Calculated properties

(010)-oriented GeO4Sn surface (Cmmm, No. 65), 13.1 Å slab
functional: GGA-PBEsol
E_vac − E_VBM: 7.47 eV

rock-salt MgSe (Fm-3m), (110) surface, 9.7 Å film
functional: HSE06@PBE
E_vac − E_VBM: 5.42 eV

(001)-oriented GeO4Si surface (P-421m, No. 113), 16.7 Å slab
functional: HSE
E_vac − E_VBM: 7.68 eV

In2SeTe (R3m, No. 160), isolated sheet, thickness of 3 layers
functional: HSE06@PBE
remark: doubtful
E_vac − E_VBM: 5.10 eV